compound, system, theory, remark, result
the reaction RhCl(CO)2* → RhCl(CO)* + CO* on Rh(111) precovered with 9.9 O per nm², 1.01 nm² cell, optB88-vdW//rev-vdW-DF2, "the same calculation in rev-vdW-DF2 missed its lab check on clean surfaces' barriers; the layer rearranges into a higher form than its reference, and a lower one may exist; the search may have missed a lower arrangement of the layer; the barrier may be far too high, as the top wasn't joined to the reactant; no saddle, as the path falls straight to the products", energy of the proposed path's top above the adsorbed reactant 1.22 eV; energy of the proposed path's top relative to the gas-phase reactant -0.85 eV
CoI* -> Co* + I* on CoAl(110) terminated by both Al and Co, -, RPBE//rev-vdW-DF2, "the program warned about an electronic state; no saddle, as the path falls straight to the products", energy of the proposed path's top above the adsorbed reactant 0.03 eV
the reaction Mo(CO)6* → Mo(CO)5* + CO* on Mo(321), -, rev-vdW-DF2, "this method missed its lab check; no saddle, as the path falls straight to the products", energy of the proposed path's top above the adsorbed reactant 0.34 eV; energy of the proposed path's top relative to the gas-phase reactant -5.01 eV
reaction AlH3(N(CH3)3)* → AlH2(N(CH3)3)* + H* on Ir(111) precovered with 11.6 Al per nm², slab cell with a surface area of 1.03 nm², r²SCAN+rVV10//rev-vdW-DF2, "the same calculation in rev-vdW-DF2 missed its lab check on clean surfaces' barriers; the surface itself rearranges; an adsorbed state may be short-lived; the search may have missed a lower arrangement of the layer; no saddle, as the path falls straight to the products", energy of the proposed path's top above the adsorbed reactant 0.00 eV
reaction Al(dmap)I2* → Al(dmap)I* + I* on Al/Ni-terminated NiAl(110), dmap: 1-dimethylamino-2-propoxide, RPBE//rev-vdW-DF2, "a bond is so stretched that an adsorbate may be little more than its pieces; the barrier may be far too high, as the path may not begin at the reactant's lowest pose; the path may not begin at the reactant's pose; no saddle was found on the path; the reactant is unbound in this method, so this means little", energy of the proposed path's top above the adsorbed reactant 0.10 eV
the reaction Ta(N(CH3)2)* → Ta* + N(CH3)2* on Al-terminated Al3Ta(110), -, rev-vdW-DF2, this method missed its lab check; no saddle was found on the path, energy of the proposed path's top above the adsorbed reactant 0.54 eV
dissociation of adsorbed Si2H6 into 2 adsorbed SiH3 on the Si-terminated TaSi2(10-12) surface, -, r²SCAN+rVV10//rev-vdW-DF2, "the same calculation in rev-vdW-DF2 missed its lab check; an adsorbate has partly split; it probably has a faster way to split; no saddle, as the path falls straight to the products", energy of the proposed path's top above the adsorbed reactant 0.22 eV
elementary step *SiIN(C(CH3)(NCH(CH3)2))(CH(CH3)2) → *iPr-amd + *SiI on CoSi(100) (Co/Si-terminated), "iPr-amd: N,N'-diisopropylacetamidinate", optB88-vdW//rev-vdW-DF2, "the same calculation in rev-vdW-DF2 missed its lab check; no saddle, as the path falls straight to the products", energy of the proposed path's top above the adsorbed reactant 0.08 eV
surface reaction O2(ads) → 2 O(ads) on Ru(0001) with 1.9 preadsorbed EtCp ligands per nm², slab cell with a surface area of 1.59 nm², rev-vdW-DF2, "this method missed its lab check on clean surfaces' barriers; an adsorbed state may be short-lived; no saddle, as the path falls straight to the products; the top lies below the separated reactants or products", energy of the proposed path's top above the adsorbed reactant -0.02 eV
Al(CH3CH(CH2)CH3)2Br* → Al(CH3CH(CH2)CH3)Br* + CH3CH(CH2)CH3* on the Al-terminated Al3Ti(110) surface, -, optB88-vdW//rev-vdW-DF2, "the same calculation in rev-vdW-DF2 missed its lab check; no saddle, as the path falls straight to the products; the top lies below the separated reactants or products", energy of the proposed path's top above the adsorbed reactant -0.08 eV; energy of the proposed path's top relative to the gas-phase reactant -1.52 eV
surface reaction SiH2CH3* → SiHCH3* + H* on the Si-terminated IrSi(011) surface (axes b < a < c), -, RPBE//rev-vdW-DF2, no saddle was found on the path, energy of the proposed path's top above the adsorbed reactant 0.27 eV
dissociation of Ru(CH3CH(CH2)CH3)Cl(CO)3* into Ru(CH3C(CH2)CH3)Cl(CO)3* and H* on Al-terminated RuAl(100), -, rev-vdW-DF2, "this method missed its lab check; the barrier may be too low, as DFT didn't follow the whole path; a much lower path may exist; no saddle was found on the path", energy of the proposed path's top above the adsorbed reactant 1.22 eV
reaction TiHCpCl2* → TiCpCl2* + H* on Al-terminated γ-TiAl(110), -, optB88-vdW//rev-vdW-DF2, the same calculation in rev-vdW-DF2 missed its lab check; no saddle was found on the path, energy of the proposed path's top above the adsorbed reactant 0.01 eV
SiBr2I2* → SiBrI2* + Br* on the Si-terminated Mo3Si(110) surface, -, RPBE//rev-vdW-DF2, "no saddle, and the path may rise further", energy of the proposed path's top above the adsorbed reactant 0.20 eV; energy of the proposed path's top relative to the gas-phase reactant -0.56 eV
the reaction Ti(CH3)Cp2* → TiCp2* + CH3* on Si-terminated C54-TiSi2(111), -, optB88-vdW//rev-vdW-DF2, "the same calculation in rev-vdW-DF2 missed its lab check; no saddle, as the path falls straight to the products", energy of the proposed path's top above the adsorbed reactant 0.33 eV
reaction Rh(C2H4)(Cp)* → Rh(Cp)* + C2H4* on Al/Rh-terminated RhAl(110), -, RPBE//rev-vdW-DF2, "no saddle, as the path falls straight to the products", energy of the proposed path's top above the adsorbed reactant 0.34 eV